low quartz (silica), (C_Si–S_O) defect complex, charge 0, C1 symmetry, local vibrational mode: the highest of 3, in a phonon gap by DFT (r2SCAN) (remark: its lab check passed, but had no case like this) → harmonic vibrational frequency shift on substituting ¹³C for the defect's ¹²C -14.6 1/cm
MoO₂(NH₂)* → MoO(NH₂)* + O* on the Mo/N-terminated β-Mo₂N(001) surface by r²SCAN+rVV10//rev-vdW-DF2 (remark: this method puts whole depositions too far uphill) → ΔE of reaction with adsorbates at infinite separation 0.33 eV
gaseous CoCl(CO)3, name: tricarbonylchlorocobalt by ωB97X-D3(BJ) (remark: a ground state's spin is unsure) → zero-point energy EZP 0.656 eV, lowest harmonic vibrational frequency 47 1/cm, largest harmonic wavenumber 2244 1/cm
amorphous In-Ga oxide (In:Ga = 1:5), In atom (bonded to 5 O; 3.45 Å from the defect) at an O vacancy holding two H (charge 0; as two H on metals; the missing O was bonded to 1 In and 3 Ga; nearest metals Ga at 2.1 Å, Ga at 2.1 Å, In at 2.3 Å, Ga at 2.8 Å and In at 3.5 Å) by HSE06 on r²SCAN geometries (remark: such values missed their lab check, which had only other elements; a learned potential made the glass) → ¹¹⁵In C_Q 308 MHz
the gas-phase dissociative electron attachment e⁻ + CF2I → CFI⁻ + F by ωB97M-V//ωB97X-D3(BJ) (remark: not checked against measurements) → thermodynamic threshold (T = 0 K) 2.56 eV
one Sb atom on a free-standing 1H-MoS₂ sheet with an isolated Mo vacancy, at its adsorption site by r²SCAN+rVV10 → QB(Sb) 1.20 e, Hirshfeld moment on Sb 0.07 μ_B, total magnetic moment 3 μ_B, r_min(Sb–S) 2.42 Å
amorphous form of InGaZnO₄, O atom (bonded to 2 Ga and 1 Zn; 2.78 Å from the defect) at an O vacancy holding one H (charge +1; as H on metal; the missing O was bonded to 2 Ga and 1 Zn; nearest metals Ga at 1.8 Å, Zn at 2.0 Å, Ga at 2.8 Å, Zn at 3.2 Å and In at 3.3 Å) by LAK on r²SCAN geometries (remark: such values missed their lab check; a learned potential made the glass) → oxygen-17 quadrupolar coupling C_Q 4.72 MHz
Si(001)-(2×1):H at an in-plane strain of +1.5%, reaction Ge2H6(g) + H* → GeH3* + GeH4(g) (exchange with a surface group; the molecule's Ge atom gives one of its own H atoms to the leaving group, and takes the surface's) at a surface Si atom, A = 2.44 nm² per surface cell by ωB97M-V//r²SCAN+rVV10 (remark: not checked against measurements) → adsorption energy of the reactant before it reacts (negative values mean binding) -0.51 eV, reaction energy from separated reactants to separated products -0.16 eV, energy change from separated reactants to products still adsorbed on the surface -0.46 eV, desorption energy E_des (gaseous product) 0.29 eV
a-In-Ga-Zn-O (In:Ga:Zn = 1:3:6) containing an O_i defect, at a site where it rests at charge 0 as a peroxide ion, with O bonded to Zn at 2.04 Å, In at 2.27 Å, Zn at 2.34 Å, and O bonded to Zn at 1.99 Å, Zn at 2.12 Å, Fermi level at the conduction band minimum, against ½O2 by HISS (remark: a learned potential made the glass; not checked against measurements, and a related check on crystals missed; a single hole may be bound too weakly; one site in one model) → formation energy in charge state -1 -0.34 eV
4H-silicon carbide [#186], (Mg_Si–Oᵢ) defect complex, 4H polytype, charge state 0, point group Cs by PBEsol at r²SCAN's lattice → oxygen–carbon bond distance in the defect center 1.322 Å
free-standing (110) slab of tetragonal (P42/nmc) ZrO₂ with 6 cation layers, indices based on a 3.6 × 3.6 × 5.2 Å unit cell, +3% in-plane biaxial strain, no adsorbates, symmetry imposed by one-shot HSE06 on r²SCAN+rVV10 orbitals and geometries (remark: this method missed its lab check; keeps its phase only while its symmetry is held; the k-mesh can miss a band edge) → bulk-referenced ionization potential (average of the two surfaces) 8.55 eV
O(2×1)/Mo(110) with threefold-hollow adsorption at θ_O = 0.5, Cl atom (in Cl2HSi; bonded to Si; one of 2 alike) of reacted SiHCl3 (split into Cl2HSi (on O) and Cl (on Mo)), at a coverage of 0.89/nm² by RPBE ΔSCF on r²SCAN+rVV10 geometries (remark: its lab check passed, but had no case like this; other products may be lower) → BE(Cl 2p3/2) relative to the Fermi edge with single-line experimental calibration 200.25 eV
gas-phase reaction SiF3(NH2) → SiF2(NH2) + F by CCSD(T)//PBE0-D3(BJ) → bond dissociation enthalpy, ΔH_298 686.9 kJ/mol
a-HfO₂ with a surface OH coverage of 6.7 per nm², reaction [C4H9N]H* + HfCp(NMe2)3 → [C4H9N]Hf(C5H5)(NMe2)2* + HNMe2 (HfCp(NMe2)3 = (cyclopentadienyl)tris(dimethylamido)hafnium) at a full inhibitor layer of butylamine (bound by BuNH2 + OH* → C4H10N* + H2O; 4.2 per nm²), A = 1.19 nm² per cell by r²SCAN+rVV10 (remark: one patch of a glass that a learned potential made) → Bader charge on the reacting H atom in the transition state 0.45 e, Bader charge on the reacting Hf atom in the transition state 2.39 e
two-atom system of uncharged Se and Re in free space, lowest-energy state found, with respect to the isolated atoms by scalar-relativistic r²SCAN (remark: not checked against measurements) → E_int at R = 0.35 Å 8728.1 eV, E_int at R = 0.4 Å 5957.7 eV, E_int at R = 0.45 Å 4200.1 eV, E_int at R = 0.5 Å 3012.4 eV, E_int at R = 0.6 Å 1573.7 eV, E_int at R = 0.7 Å 873.8 eV
amorphous In-Ga-Zn-O (In:Ga:Zn = 2:1:1), O atom (bonded to 2 In and 1 Zn; 3.39 Å from the defect) (the lower in coupling of 2 such) at an O vacancy (charge +2; the missing O was bonded to 4 In; nearest metals In at 2.1 Å, In at 2.2 Å, In at 2.6 Å, In at 2.9 Å and In at 3.5 Å) by LAK on r²SCAN geometries (remark: such values missed their lab check; a learned potential made the glass) → oxygen-17 quadrupolar coupling C_Q 3.10 MHz
CuAu-ordered GaAlAs2 [P-4m2], Na on Ga's site, an ordered alloy by DFT (r2SCAN) (remark: the spin is unsure) → no. of unpaired e⁻ (charge -1) 1, no. of unpaired e⁻ (charge -2) 0.0, on-site magnetic moment of Na in the -1 charge state, integrated over the PAW sphere 0.01 μ_B
SiHCl* → SiCl* + H* on the Mo/Si-terminated (110) surface of tetragonal MoSi₂ by harmonic transition-state theory on RPBE//rev-vdW-DF2 (remark: the path may rise further; the barrier may be far too high, as the path may not begin at the reactant's lowest pose; only an estimate, as no saddle converged) → log10 of the forward rate constant in s⁻¹ at 200 °C 7.8, log10 of the forward rate constant in s⁻¹ at 300 °C 8.8, log10 of the forward rate constant in s⁻¹ at 400 °C 9.5, log10 of the site-normalized backward rate constant in s⁻¹ at unit coverages, 300 °C 8.3
Si dangling bond (two O neighbors and one Si neighbor) near the interface between SiO₂ and Si₀.₇₅Ge₀.₂₅(110) pseudomorphically strained to Si, 1.4 Å into the a-SiO₂ from interface 1 by HISS (remark: one site in one model; one charge is only metastable; the same calculation in HSE06 missed its lab check) → defect transition level (0/-1) above EV of Si₀.₇₅Ge₀.₂₅ 1.60 eV
beta-gallium oxide [#12], As_O, charge 0, spin 1/2, on the O site with 3 Ga at a mean 1.91 Å, about Cs symmetry, nucleus: O with 3 Ga at 1.86 to 1.95 Å, 2.81 Å from the atom with the most spin, mean of 2 alike by PBEsol on HSE06 geometries (remark: this charge is never the stable one) → isotropic ¹⁷O HFCC -38.8 MHz, electron–nuclear dipolar coupling constant T for ¹⁷O (A∥ = A_iso + 2T) -10.6 MHz, ¹⁷O quadrupolar coupling constant CQ 5.11 MHz, Voronoi spin population of the atom 0.073 electrons
amorphous In-Ga-Zn-O (In:Ga:Zn = 2:2:1), 28 Ga atoms, defect-free, melt-quenched sample 5 by DFT (r2SCAN) (remark: such values missed their lab check; a learned potential made the glass) → mean absolute ⁷¹Ga quadrupolar coupling constant C_Q over all sites 15.7 MHz, mean absolute ⁷¹Ga quadrupolar coupling constant C_Q over the 14 sites coordinated by 4 O atoms 16.9 MHz, mean absolute ⁷¹Ga quadrupolar coupling constant C_Q over the 12 sites coordinated by 5 O atoms 13.4 MHz
Si-terminated C54-TiSi₂(111) surface with one Si atom at 3.1 Å depth replaced by C, lattice constants ordered a < b < c, carbon displaced from the site upon relaxation by rev-vdW-DF2 (remark: the clean surface is partly reconstructed) → Δz of C from the topmost clean-surface atoms (positive outward) -2.45 Å, deviation of the carbon atom from the regular lattice position 1.59 Å, minimum C–Si interatomic distance 1.91 Å, Bader effective charge of C -2.21 e, maximum host-atom displacement 0.18 Å
F on O's site in amorphous In-Ga-Zn oxide (In:Ga:Zn = 3:1:2), at an O site originally bonded to Zn at 1.93 Å, Zn at 1.94 Å, In at 2.05 Å, Fermi level at the conduction band minimum, against ½F2 and ½O2 by DFT (r2SCAN) (remark: a learned potential made the glass; not checked against measurements; one site in one model) → formation energy in charge state +1 -1.18 eV
β-silicon nitride [#176], Sn_Si, charge -1, spin 1/2, about Cs symmetry, nucleus: N with 3 Si at 1.74 to 1.77 Å, 3.03 Å from the atom with the most spin by DD-PBE0 on HSE06 geometries (remark: this charge is never the stable one) → isotropic ¹⁴N hfcc 3.71 MHz, b(¹⁴N) in A∥ = a + 2b 1.17 MHz, CQ(¹⁴N) -2.48 MHz, Voronoi spin population of the atom 0.047 electrons
alpha-alumina [#167], (F_O–V_O) defect complex, charge 0, spin 1/2, about C1 symmetry, nucleus: O with 4 Al at 1.85 to 2.01 Å, 3.06 Å from the atom with the most spin by DD-PBE0 on HSE06 geometries → isotropic ¹⁷O HFCC -38.8 MHz, electron–nuclear dipolar coupling constant T for ¹⁷O (A∥ = A_iso + 2T) -5.23 MHz, ¹⁷O quadrupolar coupling constant CQ 2.56 MHz, Voronoi spin population of the atom 0.042 electrons
bare anatase TiO2(101), surface Ti atom (bonded to 5 O; 0.9 Å below the surface's top heavy atom; one of 6 alike) by HSE06 ΔSCF on r²SCAN+rVV10 geometries (remark: its calibration, in a metal, may not carry over; less sure for a transition metal in a compound) → Ti 2p3/2 core-electron binding energy (CEBE) relative to vacuum after calibration to a single measured line 463.49 eV
B1 magnesium oxide, (V_Mg–Hᵢ) defect complex, global-minimum configuration found for each charge state by HSEsol (remark: the supercell may bias an open shell's anisotropy; not checked against measurements) → lower bound over defect orientations of the formation energy change per unit tensile biaxial strain in the (001) plane, charge +1, Fermi level at VBM -69 meV/%, upper bound over defect orientations of the formation energy change per unit tensile biaxial strain in the (001) plane, charge +1, Fermi level at VBM -14 meV/%, lowest slope of formation energy vs. tensile strain among defect orientations, uniaxial stress along [110], charge +1, Fermi level at the valence band maximum -32 meV/%, formation energy change per unit tensile strain under [110] uniaxial stress, highest value over orientations, q = +1, EF at the valence band maximum 0 meV/%
clean (100) face of TiN versus amorphous Si₃N₄ carrying 4.3 NH₂ and 4.3 NH groups per square nanometer, initial uptake of RuO4 after the inhibitor butylamine (100 Pa; a layer with a one-molecule gap in each cell wherever it stays), gas-phase precursor at a pressure of 10 Pa by transition-state theory on optB88-vdW//r²SCAN+rVV10 (no better than guessing on published processes) (remark: r2SCAN+rVV10 missed its lab check on sticking probabilities; first steps on ideal surfaces, not a film's selectivity; one patch of a glass that a learned potential made; the slab has a lower form; this approach missed its lab check on selectivity; uptake on Si3N4 is rough; uptake on TiN(100) is rough) → log10(rate on TiN(100) / rate on Si₃N₄) at 150 °C 4.8, log10(rate on TiN(100) / rate on Si₃N₄) at 250 °C 4.7
bare Ru(0001), reaction SiH3* → SiH2* + H* (further dissociation; following SiH4 → SiH3* + H*; the grafted Si is bonded to three Ru of the surface), 1.01 nm² cell by rev-vdW-DF2//r²SCAN+rVV10 (remark: not checked against measurements; other bonds change too; the initial surface has a lower form) → reaction energy ΔE -0.29 eV
Hf₀.₅Zr₀.₅O₂ with vanadium on 12.5% of its cation sites and charge-compensating vacancies on 3.12% of its cation sites, in the polar orthorhombic Pca2_1 phase, 0 GPa, Zr₁₄Hf₁₃V₄O₆₄ quasirandom supercell, single configuration by DFT (r2SCAN) (remark: not checked against measurements; the polar phase is strongly distorted; uncertain, as one strain is very soft) → VRH bulk modulus 126 GPa, shear modulus G (VRH) 56 GPa
SiH₃N(C(CH₃)(NCH(CH₃)₂))(CH(CH₃)₂) adsorbate on NiSi₂(111) with silicon termination by rev-vdW-DF2 (remark: this method missed its lab check) → chemisorption or physisorption energy (negative if bound) -0.65 eV, E_form using CH₄, NH₃, SiH₄ and H₂ gases as references 5.83 eV
ζ-niobium pentoxide, Ge_Nb by DFT (r2SCAN) → shortest Ge–O bond length, q = +1 1.79 Å, magnitude of the Ge displacement from its lattice site for defect charge +1 0.18 Å, shortest Ge–O bond length, q = 0 1.85 Å, magnitude of the Ge displacement from its lattice site for defect charge 0 0.21 Å, shortest Ge–O bond length, q = -1 1.84 Å, magnitude of the Ge displacement from its lattice site for defect charge -1 0.17 Å